HSE predicts that interstitial Cl in amorphous MgAl2O4 (mean over sites) (remark: this method missed its lab check; a learned potential made the glass; often inside a band) has a vertical level above valence band (charge +1 to 0) of 5.23 eV and a vertical level below conduction band (charge +1 to 0) of -0.05 eV.
HSE predicts that a copper interstitial defect in amorphous Si–N–O (40 at.% Si, 40 at.% N and 20 at.% O) (average over sites) (remark: this method missed its lab check in oxides; a learned potential made the glass; only 1 of 6 sites gave a value) has a vertical level above valence band (charge +1 to 0) of 4.29 eV and a vertical level below conduction band (charge +1 to 0) of 0.34 eV.
HSE predicts that a copper interstitial defect in amorphous La–Hf–O (18.2 at.% La, 18.2 at.% Hf and 63.6 at.% O) (average over sites) (remark: this method missed its lab check; a learned potential made the glass) has a vertical level above valence band (charge +3 to +2) of 1.84 eV, a vertical level below conduction band (charge +3 to +2) of 3.50 eV, a vertical level above valence band (charge +2 to +1) of 3.56 eV, a vertical level below conduction band (charge +2 to +1) of 1.77 eV, a vertical level above valence band (charge +1 to +2) of 0.17 eV and a vertical level below conduction band (charge +1 to +2) of 5.16 eV.
HSE predicts that a ruthenium interstitial defect in amorphous Zr–O (33.3 at.% Zr and 66.7 at.% O) (average over sites) (remark: this method missed its lab check; a learned potential made the glass) has a vertical level above valence band (charge +4 to +3) of 2.70 eV, a vertical level below conduction band (charge +4 to +3) of 2.51 eV, a vertical level above valence band (charge +3 to +4) of 0.51 eV, a vertical level below conduction band (charge +3 to +4) of 4.70 eV, a vertical level above valence band (charge +3 to +2) of 3.27 eV and a vertical level below conduction band (charge +3 to +2) of 1.94 eV.
HSE gives a hydrogen-on-oxygen substitution in amorphous Hf–Si–O (16.7 at.% Hf, 16.7 at.% Si and 66.7 at.% O) (average over sites) (remark: this method missed its lab check; a learned potential made the glass) a vertical level above valence band (charge 0 to +1) of 2.93 eV, a vertical level below conduction band (charge 0 to +1) of 3.01 eV, a vertical level above valence band (charge 0 to -1) of 5.96 eV, a vertical level below conduction band (charge 0 to -1) of -0.04 eV, a vertical level above valence band (charge -1 to 0) of 2.71 eV and a vertical level below conduction band (charge -1 to 0) of 3.23 eV.
HSE gives a bismuth-on-tantalum substitution in amorphous Ta–O (28.6 at.% Ta and 71.4 at.% O) (average over sites) (remark: this method missed its lab check; a learned potential made the glass; only 1 of 6 sites gave a value) a vertical level above valence band (charge 0 to -1) of 3.97 eV and a vertical level below conduction band (charge 0 to -1) of 0.88 eV.
HSE predicts that Mn on Si's site in amorphous SiO2 (mean over sites) (remark: this method missed its lab check; a learned potential made the glass; HSE06 spreads holes too much in silica) has a vertical level above valence band (charge -2 to -1) of 4.31 eV and a vertical level below conduction band (charge -2 to -1) of 3.19 eV.
HSE gives an indium-on-hafnium substitution in amorphous Al–Hf–O (25 at.% Al, 12.5 at.% Hf and 62.5 at.% O) (average over sites) (remark: this method missed its lab check; a learned potential made the glass) a vertical level above valence band (charge 0 to -1) of 3.14 eV, a vertical level below conduction band (charge 0 to -1) of 2.59 eV, a vertical level above valence band (charge -2 to -1) of 3.09 eV, a vertical level below conduction band (charge -2 to -1) of 2.64 eV, a vertical level above valence band (charge -3 to -2) of 2.68 eV and a vertical level below conduction band (charge -3 to -2) of 3.05 eV.
HSE predicts that a titanium interstitial defect in amorphous Al–N (50 at.% Al and 50 at.% N) (average over sites) (remark: this method missed its lab check in oxides; a learned potential made the glass) has a vertical level above valence band (charge 0 to +1) of 1.74 eV and a vertical level below conduction band (charge 0 to +1) of 1.74 eV.
HSE gives a carbon interstitial defect in amorphous Hf–O (33.3 at.% Hf and 66.7 at.% O) (average over sites) (remark: this method missed its lab check; a learned potential made the glass) a vertical level above valence band (charge -1 to 0) of 2.13 eV, a vertical level below conduction band (charge -1 to 0) of 3.48 eV, a vertical level above valence band (charge -1 to -2) of 4.96 eV, a vertical level below conduction band (charge -1 to -2) of 0.66 eV, a vertical level above valence band (charge -2 to -1) of 2.10 eV and a vertical level below conduction band (charge -2 to -1) of 3.52 eV.
HSE predicts that a copper interstitial defect in amorphous Te–O (33.3 at.% Te and 66.7 at.% O) (average over sites) (remark: this method missed its lab check; a learned potential made the glass) has a vertical level above valence band (charge 0 to -1) of 3.25 eV, a vertical level below conduction band (charge 0 to -1) of 0.67 eV, a vertical level above valence band (charge -1 to 0) of 0.90 eV and a vertical level below conduction band (charge -1 to 0) of 3.02 eV.
HSE gives a palladium-on-indium substitution in amorphous In–Ga–Zn–O (14.3 at.% In, 14.3 at.% Ga, 14.3 at.% Zn and 57.1 at.% O) (average over sites) (remark: this method missed its lab check; a learned potential made the glass; often inside a band) a vertical level above valence band (charge 0 to +1) of -0.04 eV, a vertical level below conduction band (charge 0 to +1) of 2.75 eV, a vertical level above valence band (charge 0 to -1) of 3.14 eV and a vertical level below conduction band (charge 0 to -1) of -0.45 eV.